DFT results

Q: What does r²SCAN give for AuLaSi (I4̄m2)?
A: The calculated band gap is 0.0 eV.